crystal, system, functional, remark, a_iso(⁷³Ge) [MHz], b(⁷³Ge) (hyperfine tensor with A∥ = a + 2b) [MHz]
zinc blende Si0.5Ge0.5, "vacant germanium site (VGe), an ordered alloy, charge -2, spin 1, about D2d symmetry, nucleus: Ge with 4 Si at 2.40 to 2.41 Å, 6.26 Å from the atom with the most spin, mean of 8 alike", DD-PBE0 on HSE06 geometries, "a lower, rearranged state exists; the state is in doubt; the isotropic part lacks core polarization", -0.91, -0.19